DFT results

compound; space group; case; theory; δ(Sn) relative to CaSnO3 or SnO2 [mm/s]; ΔEQ(Sn) [mm/s]; Vzz at the Sn nucleus [×10²¹ V/m²]; Sn quadrupolar asymmetry parameter ηQ
Ba3SnO; Imma; 119Sn nuclear gamma resonance (NGR) spectrum; r²SCAN+rVV10; 1.83; -0.01; 0.135; 0.93
K2Sn(AsO4)2; P-3; 119Sn Mössbauer spectrum; DFT-r2SCAN; -0.08; 0.07; -0.79; 0.00
Rh5PdSn3; P6_3/mcm; 119Sn nuclear gamma resonance (NGR) spectrum; DFT-r2SCAN; 1.46; -1.01; 12.1; 0.18
Cs2SnBr2Cl2; I4/mmm; 119Sn Mössbauer spectrum; r²SCAN+rVV10; 4.21; 0.14; -1.72; 0.00